Simulation summary

With transition-state theory on r²SCAN+rVV10, we obtain for the reaction GeCl4(g) → GeCl3* + Cl* (dissociative adsorption) at the two atoms of the upper terrace's last dimer (bare Si and bare Si) on otherwise H-covered Si(001)-2×1 with rebonded SB steps (4.73 nm² cell) (remark: this method missed its lab check on barriers) a log10 of the rate constant of crossing the barrier in s⁻¹ (from the adsorbed state, 800 °C) of 11.3 and a log10 of the rate constant of crossing the barrier in s⁻¹ (from the adsorbed state, 1000 °C) of 11.4.
Calculations on the reaction [CH3][N]1[SiH]2[N]([CH3])[C]12[CH3]* → cyclo[C(CH3)N(CH3)SiHN(CH3)]* on Co(0001) with harmonic transition-state theory on optB88-vdW//rev-vdW-DF2 (remark: the same calculation in rev-vdW-DF2 missed its lab check on barriers; it probably has a faster way to split; an earlier saddle may be higher; further bonds break past the saddle) yield a log10 of the forward rate constant in s⁻¹ (200 °C) of 3.4, a log10 of the forward rate constant in s⁻¹ (300 °C) of 4.4, a log10 of the forward rate constant in s⁻¹ (400 °C) of 5.1, a log10 of the backward rate constant in s⁻¹ (300 °C) of 10.2 and a log10 of the reaction probability per collision from the gas (300 °C) of 0.0.